DFT results

Compound	Space group	Case	Functional	Remark	CBM effective mass [m₀]
Al4GaBN6	P3m1	-	DFT-PBE	-	0.32
GeBi3SbTe7	P3m1	-	r2SCAN+rVV10	-	0.18
scheelite-type NaO4I	I41/a	-	DFT-PBE	-	0.54
TiZrBa2O6	P4/mmm	[001] axis strained uniaxially by +1%	DFT-PBEsol	-	0.60
In2Ga3N5	C2	-2% uniaxial strain along [010]	DFT-PBEsol	-	0.08
AlIn2LuO6	R3	-	DFT (r2SCAN)	-	0.31
WTiO5	I4mm	-	DFT-PBEsol	doubtful	0.37
CsLiClBr	R3m	-	DFT-PBE	-	0.41
TiSnBa2O6	P4/mmm	at 8 GPa	DFT-PBE	-	0.40
epsilon-Lu2S3	-	[11-20] axis strained uniaxially by -1%	DFT-PBEsol	doubtful	0.84
Al2MgO4	R3m	-	revPBE	-	0.38
ReCuO4	Fd-3m	-	LAK	-	2.75